Calculated properties

formula & space group & case & theory & remark & result \\
\hline
otherwise H-covered Si(110) & - & band of the bend of SiH bonded to three Si (2 modes per cell) at the reacting site after the step Ge2H6(g) → Ge2H5* + H* (at two bonded surface atoms (bare Si and bare Si)), 1.3 nm² cell & PBEsol & the product may have lower forms & harmonic wavenumber (intensity-weighted mean) 596 cm-1 \\
4H-SiC & P63mc & B on Si's site next to Ga on Si's site, 4H polytype, charge 0, C1 symmetry, local vibrational mode: the 2nd highest of 2, mostly of atoms other than the defect's B, in a phonon gap & r2SCAN & - & share of the mode's kinetic energy (on a C 1.70 Å from the defect's B) 0.25; share of the mode's kinetic energy (on a nearby C, the higher in share of 2 such) 0.21; share of the mode's kinetic energy (on a nearby C, the lower in share of 2 such) 0.20; share of the mode's kinetic energy (on the defect's B) 0.06 \\